Computed values

r²SCAN gives a neutral N interstitial in Zr6CN (space group P-31c) (32-atom cell) a DOS near EF (about ±0.4 eV) of 0.800 states/eV per atom.

WC predicts that neutral Sc(Sb) in Sc4SbS3 (space group No. 194) (48-atom supercell) has a DOS near EF (about ±0.4 eV) of 0.551 states/eV per atom.

rVV10 gives Hf substituting for Ta in 2H-TaS2 (space group P63/mmc) (1 in 8) (remark: doubtful: the cells may differ in a second way, such as a distortion that only some of them made, so their differences needn't come from the stated change) a DOS near EF (about ±0.4 eV) of 0.619 states/eV per atom.

r²SCAN gives neutral V(N) (next to 4 In) in In2AlN2As (space group No. 156) (24-atom supercell) a DOS near EF (about ±0.4 eV) of 0.156 states/eV per atom.

r²SCAN predicts that Lu(Pt) (next to 10 Pt and 2 Ti) in TiPt8 (space group No. 139) (1-in-24 replacement) has a DOS near EF (about ±0.4 eV) of 0.691 states/eV per atom.

r²SCAN predicts that Zr(Hf) in Hf2TiTaN (space group No. 123) (1-in-12 replacement) has a DOS near EF (about ±0.4 eV) of 0.659 states/eV per atom.

MS0 gives ScTi3In3 (space group P63/m) a DOS near EF (about ±0.4 eV) of 0.920 states/eV per atom.

HISS gives Pd(Ti) in rock-salt titanium mononitride (space group No. 225) (1-in-27 replacement) a DOS near EF (about ±0.4 eV) of 0.233 states/eV per atom.

HSE predicts that V7Ir (space group No. 139) has a DOS near EF (about ±0.4 eV) of 0.741 states/eV per atom.

GGA-PBEsol predicts that neutral Sc(Au) in YScAuAg (space group No. 216) (32-atom supercell) has a DOS near EF (about ±0.4 eV) of 1.015 states/eV per atom.

r2SCAN+rVV10 gives neutral V(Zn) (site 2 of 4) in YSc3Zn8 (space group No. 156) (36-atom supercell) a DOS near EF (about ±0.4 eV) of 0.720 states/eV per atom.

r2SCAN+SOC gives neutral V(Mo) (site 1 of 4) in TaMo3 (space group No. 123) (32-atom supercell) a DOS near EF (about ±0.4 eV) of 0.596 states/eV per atom.